[r²SCAN] Mo4N3 (space group Imm2), (011) surface plane: specific surface energy = 2.29 J/m²
[r²SCAN+rVV10] Sn15CH64 (space group P1), (1-20) surface plane: specific surface energy = 0.08 J/m²
[r²SCAN] V2SiC (space group P63/mmc), (20-21) surface plane: specific surface energy = 2.21 J/m²
[r²SCAN] ScMg2Pt (space group Fm-3m), (331) surface plane (remark: perhaps lowered by a distortion): specific surface energy = 0.87 J/m²
[r²SCAN] MoAl2 (space group Cmcm), (151) surface plane: specific surface energy = 2.28 J/m²
[r²SCAN] AgCrHfS4 (space group Imma), (001) surface: specific surface energy = 0.62 J/m²
[r²SCAN] La3ZnSi3 (space group Cmcm), (021) surface plane: specific surface energy = 0.88 J/m²
[PBEsol] Zn16SbSe15 (space group Cm), (041) surface plane: specific surface energy = 0.36 J/m²